DD-r2SCAN predicts that a C atom occupying an O lattice site next to an interstitial Cu atom in alpha-quartz SiO$_2$ (overall spin moment 1 μB when the defect charge is +2, 2 μB when it is +1) (remark: may be a broken-symmetry spin state; the spin is unsure; one vibration describes it poorly; from an extrapolated curve; such barriers missed their lab check, and real ones can be far lower) has a classical hole capture barrier at charge +1 from the configuration coordinate diagram of 0.61 eV.
DD-RSH-CAM gives a Ba atom occupying a Zn lattice site in cubic ordered Mg$_{0.125}$Zn$_{0.875}$Se [F$\bar{4}$3m] (chemically ordered alloy, 4b site, 4 Se neighbors, mean bond length 2.47 Å) a trap level E$_t$ − E$_v$ (1+/0) of 0.40 eV and a donor ionization energy (1+/0) of 2.80 eV.
r2SCAN+rVV10 predicts that OH/m-ZrO$_2$(001) (clean surface) (not dissociated, surface concentration 0.93E14 cm-2) (remark: the surface is metastable, as it has a lower form; a bond of the surface opens) has a substrate deformation energy E$_{def}$,sub of 2.20 eV, an E$_{def}$(adsorbate) of 0.01 eV, an interaction energy (E$_{int}$) of the distorted fragments, adsorbate and surface of -4.74 eV, a change in nonlocal dispersion energy on adsorption of -0.14 eV, a change in zero-point energy upon adsorption of 0.13 eV and a largest harmonic wavenumber of the adsorbed species of 3734 cm-1.
ωB97X-D3(BJ) predicts that the gas-phase reaction Hf(MeCp)2(CH3)2 + Si(OH)2(OSiH3)2 → Hf(OSi(OH)(OSiH3)2)(MeCp)2(CH3) + CH4 (second reactant: a molecular model of a geminal silanol; surface modeled: silica) has a 298 K reaction entropy at 1 bar of -69.9 J/(mol K) and a ΔZPE_rxn of 2.9 kJ/mol.
transition-state theory with Eckart tunneling on CCSD(T)//ωB97X-D3(BJ) gives the gas-phase protolysis AlH(CH3)F + HF → AlHF2 + CH4 (remark: the same calculation in ωB97M-V missed its lab check on rates; overstated, as the saddle lies below the reactants) a log10(k$_∞$/cm³ molecule⁻¹ s⁻¹) at 100 °C of -11.0, a log10(k$_∞$/cm³ molecule⁻¹ s⁻¹) at 200 °C of -11.4, a log10(k$_∞$/cm³ molecule⁻¹ s⁻¹) at 300 °C of -11.6 and a log10(k$_∞$/cm³ molecule⁻¹ s⁻¹) at 400 °C of -11.8.
r2SCAN ΔSCF on r2SCAN+rVV10 geometries gives a Ti atom (in C6H18N3Ti; bonded to 3 N, and to 3 Ir of the surface) of the adsorbed product of the step Ti(NMe2)4 → Ti(NMe2)3* + NMe2* on bare Ir(111) (coverage 0.98 per nm²) (remark: its lab check passed, but had no case like this; its calibration, in a metal, may not carry over; the product may have lower forms; less sure for a transition metal in a compound) a Ti 2p3/2 BE (vs. E$_F$, one-point calibration to experiment) of 454.83 eV.
r2SCAN on HSE06 geometries predicts that O on P's site next to a vacancy of Ga in zinc-blende GaP [F-43m] (charge 0, spin 1, about C3v symmetry, nucleus: P with 4 Ga at 2.36 to 2.37 Å, 3.91 Å from the atom with the most spin, mean of 3 alike) (remark: the isotropic part lacks core polarization) has an A$_{iso}$(³¹P) of 14.3 MHz and an anisotropic part of the ³¹P hyperfine tensor, (A∥ − a$_{iso}$)/2 of 6.85 MHz.
LAK on r2SCAN geometries gives an O atom (bonded to 2 In and 2 Ga; 2.67 Å from the defect) at an O vacancy holding two H (charge 0; as two H on metals; the missing O was bonded to 3 Ga; nearest metals Ga at 1.6 Å, Ga at 2.1 Å, Ga at 2.4 Å, In at 3.3 Å and Ga at 3.4 Å) in amorphous ternary oxide containing indium and gallium in a mole ratio of 1 to 1 (remark: such values missed their lab check; a learned potential made the glass; includes a lasting rearrangement of the glass) a C_Q (e²qQ/h) of ¹⁷O of 2.69 MHz.
r2SCAN meta-GGA gives a Pt atom occupying an Al lattice site in monoclinic ordered Sc$_{0.125}$Al$_{0.875}$N [Cm] (ordered compound, not a random alloy, Wyckoff site 2a, 4 × N at d$_{avg}$ = 1.91 Å) a nearest-neighbour distance d$_{NN}$ of Pt (neighbour: N), charge +3 of 1.90 angstrom, an off-center displacement of Pt (charge state +3) of 0.35 angstrom, a nearest-neighbour distance d$_{NN}$ of Pt (neighbour: N), charge +2 of 1.97 angstrom, an off-center displacement of Pt (charge state +2) of 0.35 angstrom, a nearest-neighbour distance d$_{NN}$ of Pt (neighbour: N), charge 0 of 2.10 angstrom and an off-center displacement of Pt (charge state 0) of 0.36 angstrom.
r2SCAN+rVV10 predicts that an unsupported (001) nanosheet comprising 6 cationic layers of orthorhombic Pca21-ZrO$_2$ (polar axis ∥ c, per 1×2 cell of 53 Å²: 2 OH⁻ on the positive face, 2 H⁺ on the negative face, 2 Gd-for-Zr substitutions, 1 O vacancy, with Gd in the surface cation layer at the negative end of the polarization) (remark: this method missed its lab check; includes a lasting rearrangement of the host; the doped film is only metastable with the dopants in the middle; includes a rearrangement of a face with the dopants in the middle) has a ΔE$_{seg}$ with respect to the film centre (negative favours segregation) of -0.301 eV per Gd.
DD-PBE0 on HSE06 geometries gives a vanadium atom occupying a Si lattice site in 3C-SiC [F$\bar{4}$3m] (3C polytype, charge -1, spin 1, about Td symmetry, nucleus: C with 3 Si at 1.85 Å and 1 V at 2.02 Å, 2.02 Å from the atom with the most spin, mean of 4 alike) an isotropic ¹³C hyperfine coupling constant of -12.9 MHz, a dipolar ¹³C hyperfine coupling constant T (A∥ = a$_{iso}$ + 2T) of 0.50 MHz and a Voronoi spin population of the atom of 0.002 electrons.
rev-vdW-DF2//r2SCAN+rVV10 gives the etch step (*N)2(*NH)SiF + HCl(g) → (*N)(*NH)SiClF + *NH (HCl breaking the Si-N back bond (to *N)) on β-Si$_3$N$_4$(0001) surface with 6.0 NH$_2$ and 6.0 NH groups per nm² (1.50 nm² surface cell) (remark: not checked against measurements; a proton is already shared or passed in the adsorbed state) a ΔE$_{ads}$ before reaction (negative if bound) of -1.00 eV.
LAK on r2SCAN geometries gives an O atom (bonded to 2 Ga and 1 Zn; 3.30 Å from the defect) at an O vacancy (charge +2; the missing O was bonded to 2 In and 1 Ga; nearest metals In at 2.3 Å, In at 2.3 Å, Ga at 3.2 Å, Ga at 3.3 Å and Ga at 3.3 Å) in amorphous In-Ga-Zn oxide (In:Ga:Zn = 1:1:2) (remark: such values missed their lab check; a learned potential made the glass; includes a lasting rearrangement of the glass) a C_Q (e²qQ/h) of ¹⁷O of 5.25 MHz.
RPBE predicts that a single Ni adatom at an A step (with a square microfacet) of Re(0001) has a total-energy difference, adatom at the base of the step minus adatom on the terrace of -0.820 eV.
r2SCAN meta-GGA predicts that InAlP$_2$ (space group P-4m2) with 12.5% of the Al atoms replaced by Cd (1.4×10²¹ cm⁻³) (non-SOC calculation, ordered alloy host at its undoped r2SCAN lattice constants, periodic neutral impurity array) (remark: not checked against measurements) has a Fermi level position below the VBM in a rigid-band model of the undoped host with the same number of holes of 0.297 eV and a DOS(E$_F$) of the pristine host under equivalent rigid-band hole doping of 9.4e+21 per eV per cm³.
G0W0@ωB97X-D3(BJ)//ωB97X-D3(BJ) predicts that gaseous Nb(NMe2)3 (name: tris(dimethylamido)niobium) (remark: not checked against measurements) has a binding energy of the occupied level numbered 13 from the HOMO, degenerate sets counted once of 15.1 eV, a binding energy of the occupied level numbered 14 from the HOMO, degenerate sets counted once of 15.3 eV, a binding energy of the occupied level numbered 15 from the HOMO, degenerate sets counted once of 15.8 eV, a binding energy of the occupied level numbered 16 from the HOMO, degenerate sets counted once of 19.6 eV, a binding energy of the occupied level numbered 17 from the HOMO, degenerate sets counted once of 22.6 eV and a binding energy of the occupied level numbered 18 from the HOMO, degenerate sets counted once of 26.8 eV.